DFT results

phenacite-type germanium(IV) nitride, -2.25% uniaxial deformation along [1-100], cell otherwise fixed by HSE06@PBE → calculated smallest direct gap 3.899 eV
pyrite-type iridium ditelluride by GGA-PBE (remark: doubtful: it includes the strain energy of another functional's geometry) → energy of formation -0.14 eV/atom